Calculated properties

BN in F-43m, Zn substituting for B, 1 in 27 by DFT (PBE) -> lattice constant a 3.663 Å, mean distance from the doped site to its 4 nearest neighbours 1.824 Å, change in volume per atom 3.116 %
metallic silver in Im-3m, no. 229 by r2SCAN meta-GGA (remark: doubtful) -> density of states within about 0.4 eV of the Fermi level 0.262 states/eV per atom
BiIn2 in P-6m2, no. 187, neutral bismuth on the indium site (14-fold site), supercell of 27 atoms by DFT (PBE) -> density of states within about 0.4 eV of the Fermi level 0.456 states/eV per atom
Mn3Ta3Sb2 in Pmm2, no. 25 by DFT (PBE) -> volume 16.7 Å³ per atom
AgLa3GeS7 in P63, no. 173, neutral lanthanum-site vacancy, supercell of 24 atoms by DFT (PBE) -> mean outward shift of the defect site's first shell of neighbours -0.019 Å, largest shift of a host atom 1.220 Å
Cs2HgO2 in I4/mmm by HSE06@PBE -> theoretical band gap 3.61 eV
ScLaTe3 in P3m1, no. 156, isolated sheet, 2L by PBE+D3(BJ) -> mean distance to the nearest neighbour 2.879 Å, height between the outermost atoms 18.02 Å, mean spacing of the layers 10.60 Å
InGa2AlSb4 in Pmm2, neutral Al interstitial, under -2.25% of biaxial strain in the (100) plane ({100} on the underlying tetragonal axes), 32-atom cell, from the pure elements by PET-OMat-S (machine-learned potential) -> defect formation energy 1.84 eV